First-principles data

The recoil ejection of Ti from the surface of fluorinated anatase TiO2(001), with 4.7 terminal F per nm² (kick along the outward normal to the Ti atom, which has 5 Ti-O bonds to the surface and lies 1.67 Å below the highest atom, 1.28 nm² cell at 0 K, one trajectory after a recoil of 15.93 eV, the departing fragment being the kicked atoms with any ligands that hung on them, less any that have broken away) was studied in r²SCAN molecular dynamics, where its KE_⊥ of the departing fragment at 88.8 fs equals 1.51 eV, its KE_⊥ of the departing fragment at 121.8 fs equals 1.08 eV and its KE_⊥ of the departing fragment at 151.75 fs equals 0.88 eV.
Sc on Al's site in rhombohedral LaAlO3 (R-3c) (charge 0, atom: O with 1 Al at 1.84 Å, 1 Sc at 2.03 Å and 4 La at 2.49 to 2.97 Å, 2.0 Å from the defect) was studied in HSE06 ΔSCF on r²SCAN geometries (remark: such values missed their lab check), where its O 1s core-level shift relative to the perfect crystal equals -0.11 eV.
Ir(111), with a quarter layer of O in fcc hollows (2×2), after adsorbing 3.9 F per nm² (1.02 nm² cell) was studied in r²SCAN+rVV10, where its Q_Bader (mean) of added F bound to 1 Ir equals -0.57 e and its mean F-Ir bond distance for added F coordinated to 1 Ir equals 1.932 Å.
Within GGA-PBEsol, calcium on the carbon site (Ca_C) in 4H-SiC (4H, C(h) site, q = +2, Ca off-site after relaxation) (remark: rough, as its electronic state depends on the k-points) is found to have an on-site IFC of Ca (softest axis) of 5.2 eV/Å², an on-site force constant of Ca along the intermediate principal axis of 13.3 eV/Å² and an on-site force constant of Ca along the stiffest direction of 22.6 eV/Å².
Within ωB97M-V//r²SCAN+rVV10, the reaction Sr* + F* + CH3COOH(g) → Sr(CH3COO)* + HF(g) at a top Sr atom (originally bonded to 7 F) on (111) facet of SrF2 (surface area of 1.29 nm² per cell) (remark: not checked against measurements) is found to have an energy change on ligand uptake of 0.18 eV.
Within r2SCAN meta-GGA, tellurium-doped Si3Ge (P-4m2) containing 3.8×10²⁰ cm⁻³ of substitutional Te_Si (1.04% of that sublattice) (chemically ordered alloy, supercell of neutral dopants, mm2 dopant site with 2 Si and 2 Ge nearest neighbors, lattice constants from undoped r2SCAN, SOC not included) (remark: not checked against measurements; another form is close in energy, and other methods may prefer it; one dopant per cell can't show mixed charge states) is found to have a free-electron density normalized to the dopant density (n/N_dop) of 2.
Within HSE06 hybrid DFT, the lanthanum–lanthanum complex (La_Zr–La_Zr) in monoclinic ZrO2 (P21/c) (charge -1, spin 1/2, about C1 symmetry, nucleus: Zr with 7 O at 2.07 to 2.20 Å, 2.18 Å from the atom with the most spin) (remark: this charge is never the stable one; the isotropic part is numerically unsure by about 3 MHz; the isotropic part lacks core polarization) is found to have a ⁹¹Zr Fermi contact term A_iso of 11.3 MHz.
an unsupported MgO(100) film (NaCl structure, Fm-3m, 7 cation layers) (3×3 cell, bare, 1 Zn_Mg per 79 Å² cell, dopants in the middle layers) was studied in r²SCAN+rVV10 (remark: not checked against measurements), where its average bond-vector distortion on doping, cation layer 1 from the surface, two-face average equals 0.00 Å, its average bond-vector distortion on doping, cation layer 2 from the surface, two-face average equals 0.00 Å, its average bond-vector distortion on doping, cation layer 3 from the surface, two-face average equals 0.01 Å and its average bond-vector distortion on doping, cation layer 4 from the surface, two-face average equals 0.01 Å.
Within r²SCAN+rVV10, the reaction Si-N + HBr → Si-Br + H-N of one molecule with one Si-N bond in amorphous SiOCN with 11% H (modelled as Si40O40N18C10H14) (at one 1.73 Å bond picked as typical, with the attacked Si bonded to 3 O and 1 N, and the leaving N to 3 Si at angles of 115° and 122° to the bond, before the molecule comes) (remark: the glass is a bond-switching model) is found to have a net charge on the attacked Si by Bader partitioning of 3.21 e and a Bader charge q(N) of the leaving atom of -2.33 e.
the reaction SiH3CH3* → SiH2CH3* + H* on Co/Si-terminated CoSi(100) precovered with 1.3 iPr-amd per nm² (1.56 nm² cell, iPr-amd: N,N'-diisopropylacetamidinate) was studied in r²SCAN+rVV10//rev-vdW-DF2 (remark: the same calculation in rev-vdW-DF2 missed its lab check on clean surfaces' barriers; the slab's lower magnetic state isn't used; the clean surface's cell may differ in width), where its coverage-induced shift of the transition-state energy from its clean-surface value, both relative to the gas phase equals 0.06 eV.
Within HSE06 on r²SCAN+rVV10 geometries, rock-salt GaN co-doped with 16.7 at.% Be and 16.7 at.% Hf (cation basis) (cell and ions relaxed to zero stress, single Ga32Be8Hf8N48 SQS cell) (remark: not checked against measurements) is found to have a VBM position with the wurtzite VBM as zero, anion-aligned of 0.03 eV and a conduction-band offset relative to the wurtzite phase, aligned at the anions of -0.02 eV.
Within GGA-PBEsol, planar-constrained hexagonal h-ZnO with 4.17% of the cations replaced by Mn (cell and ions relaxed to zero stress, single Zn46Mn2O48 SQS cell) (remark: not checked against measurements) is found to have an a lattice parameter of 3.416 Å and a c of 4.487 Å.
Within transition-state theory on r²SCAN+rVV10, one HF molecule in amorphous SiOₓ with x = 1.5 (modelled as Si44O66) (at one cell's bottleneck, in a ring of 14 Si and 12 O atoms, centred 3.04 Å from the nearest atom of the undisturbed glass, closest contact H to O 2.68 Å) (remark: not checked against measurements; the glass is a bond-switching model; a lower path may be missing; uncertain by an order of magnitude or more; a real film may be far more permeable) is found to have a decimal logarithm of the permeability P (mol m⁻¹ s⁻¹ Pa⁻¹) of that simulation cell in the dilute-gas limit at 200 °C of -10.3, a decimal logarithm of the permeability P (mol m⁻¹ s⁻¹ Pa⁻¹) of that simulation cell in the dilute-gas limit at 400 °C of -11.0 and a decimal logarithm of the permeability P (mol m⁻¹ s⁻¹ Pa⁻¹) of that simulation cell in the dilute-gas limit at 900 °C of -11.6.
Within PW6B95-D3(BJ)//ωB97X-D3(BJ) (ωB97X-V for some structures), a gas-phase ligand-exchange intermediate (reactants WOF4 + Al(C2H5)3, products WO(C2H5)F3 + Al(C2H5)2F) (singlet state, after bond formation but before bond cleavage) (remark: not checked against measurements) is found to have a ΔH(298 K) relative to separated reactants of -74.8 kJ mol⁻¹.
Within one-shot HSE06 on r²SCAN+rVV10 orbitals and geometries, an unsupported (101) nanosheet comprising 6 cationic layers of t-ZrO2 (P42/nmc) (indexed on a 3.6 × 3.6 × 5.2 Å cell, with 2 H2O taken up on each face, doped with 1 Si for Zr per 45 Å² cell, dopants in the second cation layer) (remark: not checked against measurements; sensitive to the arrangement of H; the k-mesh can miss a band edge) is found to have an ionization potential (IP) at the face nearest the dopants of 7.87 eV, an IE (face away from the dopants) of 7.57 eV, an electron affinity of the surface near the dopants of 2.05 eV, an electron affinity (E_vac − EC), far face of 1.76 eV and a computed band-gap energy (counting any surface states) of 5.82 eV.
Within rev-vdW-DF2, the dissociation of adsorbed HCHO into adsorbed CH2 and O on F-precovered Ru(0001) (11.8 F atoms per nm²) (in-plane cell area 1.02 nm²) (remark: the barrier may be far too high, as the path may not begin at the reactant's lowest pose) is found to have a C-O separation at the saddle point for the dissociating bond of 2.08 Å, a magnitude of the imaginary frequency at the transition state in the rigid-slab approximation of 278 cm-1, a net atomic Bader charges summed over the adsorbate in the transition state of -0.54 e and a ΔZPE‡ (forward) of -0.08 eV.
A Ga atom (bonded to 5 O; to 4 O without the defect; 2.64 Å from the defect) at an O vacancy (charge 0; the missing O was bonded to 3 Ga; nearest metals Ga at 1.6 Å, Ga at 2.5 Å, Zn at 2.6 Å, Ga at 2.6 Å and Ga at 3.3 Å) in amorphous oxide with a metal composition of In:Ga:Zn = 1:3:2 was studied in r2SCAN meta-GGA (remark: not checked against measurements; a learned potential made the glass; with the core hole its sign may differ), where its initial-state gallium 1s core-electron binding energy minus its mean value in the film without defects equals 0.28 eV and its Ga 1s binding energy shift without final-state effects, relative to the same atom in the absence of the defect equals -0.33 eV.
Zn2SnO4 (P4122) with W at 1.5×10²¹ cm⁻³ on 12.5% of Sn sites (periodically repeated neutral dopants, lattice constants fixed at the undoped r2SCAN values, no SOC) was studied in LAK on r²SCAN geometries (remark: not checked against measurements; the band is ill-defined, so it's taken as rigid; dopant states pin the Fermi level, so the carrier count is an estimate), where its Fermi energy measured from the bottom of the conduction band equals 0.326 eV.
An N atom (bonded to 1 Si at 1.89 Å, 1 Al at 1.96 Å and 2 Ga at 1.97 Å; bonded to the added Si; 1.3 Å into the Al0.25Ga0.75N from the interface at the metal face (0001) of Al0.25Ga0.75N) at a Ga dangling bond (backed by three N) with Si in place of the Ga (charge 0; 0.5 Å into the Al0.25Ga0.75N from the interface at the metal face (0001) of Al0.25Ga0.75N) in a stack of Al0.25Ga0.75N with SiO2 films on its polar faces was studied in r²SCAN ΔSCF on HSE06 geometries (remark: atoms' shifts narrowly missed their lab check; one small model of the interface), where its N 1s binding energy shift with respect to the same atom without the defect equals 0.15 eV.
An O atom (neighbours Zn at 1.96 Å (which has 4 O), In at 2.09 Å (5 O), In at 2.11 Å (7 O); 2.72 Å from the defect) at interstitial H (charge -1; as H on metal; nearest metals In at 1.8 Å, In at 1.9 Å, Zn at 2.7 Å, Zn at 3.0 Å and In at 3.2 Å) in amorphous In-Ga-Zn oxide (In:Ga:Zn = 2:1:1) was studied in HSE06 ΔSCF on r²SCAN geometries (remark: not checked against measurements; a learned potential made the glass; usually not the lowest form at this charge; without the cell's charged background, about 0.2 eV higher per unit of positive charge), where its ΔBE(O 1s) relative to the O mean in the defect-free film equals -1.01 eV.
Within r2SCAN meta-GGA, a Zn atom (bonded to 4 O; 3.90 Å from the defect) at interstitial H (charge -1; as a hydroxyl; nearest metals Zn at 2.3 Å, Zn at 2.5 Å, Zn at 2.5 Å, Zn at 2.5 Å and In at 2.8 Å) in amorphous In-Zn oxide (In:Zn = 1:5) (remark: not checked against measurements; a learned potential made the glass; it may ionize in a larger cell; metals trap two of the electrons, and in HSE06 such forms are almost never as stable as charge +1; includes a lasting rearrangement of the glass; without the cell's charged background, about 0.2 eV higher per unit of positive charge; with the core hole its sign may differ) is found to have an initial-state zinc 1s core-electron binding energy minus its mean value in the film without defects of -0.28 eV and a Zn 1s binding energy shift without final-state effects, relative to the same atom in the absence of the defect of -0.11 eV.
Within HISS, an O vacancy in amorphous InGaZnO4 of low density (4.75 g/cm³) (remark: a learned potential made the glass; not checked against measurements) is found to have a σ over sites of the lowest single-hop barrier for vacancy migration, charge +2 of 0.35 eV.
adsorbed CH2CH2I on Mo(110) (cyclopentadienyl precoverage 2.3 nm⁻²) (in-plane cell area 1.75 nm²) was studied in rev-vdW-DF2 (remark: an adsorbed state may be short-lived), where its q_ads (Bader) equals -0.72 e, its ΔWF on adsorption equals 0.63 eV and its largest harmonic frequency of the adsorbed species equals 3096 cm-1.
Silver on the titanium site (Ag_Ti) in rhombohedral BaTiO3 was studied in r²SCAN with HSE06 band edges, where its highest stable defect charge state equals 1 e and its minimum stable charge q_min equals -3 e.